Crystal & Symmetry & Functional & E$_{form}$ [eV per atom] \\
\hline
trigonal Hf$_{3}$Cr$_{3}$CN$_{5}$ & P3m1 & DFT-PBE & -0.96 \\